DFT results

Within r2SCAN+U, Ba2Co6Pt3O14 in R-3m, no. 166 is found to have a calculated energy gap of 0.17 eV.
HfZr3N3 in Pm-3m was studied in DFT (r2SCAN), where its calculated energy gap equals 0.00 eV.